Calculated properties

Cd3Ir3Th2La (Amm2, no. 38) was studied in optB88-vdW (remark: doubtful: it includes the strain energy of another functional's geometry), where its formation energy referenced to the P-62m phases of ThIrCd and LaIrCd equals -10.82 meV atom⁻¹.